DFT results

* methylated amorphous SiO2 (a model of SiOCH), with 2.8 Si-CH3 and 1.4 OH per nm², reaction O-H* + TiCl4 → O-TiCl3* + HCl, 1.45 nm² cell, gas at 10 Pa: transition-state theory on rev-vdW-DF2//r2SCAN+rVV10 (remark: not checked against measurements; one patch of a glass that a learned potential made; the slab may have a lower form) Arrhenius activation energy of desorption of the gaseous product (250 °C) 0.22 eV, log10 of the rate constant of desorption of the gaseous product in s⁻¹ (250 °C) 12.2